DFT results

With one-shot HSE06 on r2SCAN+rVV10 orbitals and geometries, we obtain for an unsupported (100) nanosheet comprising 6 cationic layers of orthorhombic Pca21-HfO2 (P ∥ c, 2 NH3(ads) per face, 25 Å² cell) (remark: not checked against measurements; the lowest empty level may be a vacuum state; it may have no barrier to the lower form; sensitive to the arrangement of H; only metastable; the k-mesh can miss a band edge) a χ (mean of both faces) of 0.60 eV and a calculated energy band gap (counting any surface states) of 4.54 eV.
Calculations on a freestanding (100)-oriented nonpolar Pbcn Hf0.5Zr0.5O2 thin film with a thickness of 6 cation layers (cations ordered in alternating Hf and Zr planes, 1 HF added to each face of the 30 Å² surface cell, Miller indices for a 4.9 × 5.7 × 5.2 Å cell) with HSE06 on r2SCAN+rVV10 geometries (remark: not checked against measurements; sensitive to the arrangement of H; the k-mesh can miss a band edge) yield a mean electron affinity χ of the two faces, referenced to the bulk conduction band minimum of 2.75 eV.